rhombohedral TaCu (space group R-3m) was studied in ADP (force field) (remark: doubtful: it relaxed to a cell whose proportions differ from the given one's by over 8%), where its bulk modulus B equals 197 GPa.